DFT results

[PBEsol] (100)-oriented KCaAs surface in P4/nmm, No. 129, 12.7 Å film: electron affinity (EA) = 2.51 eV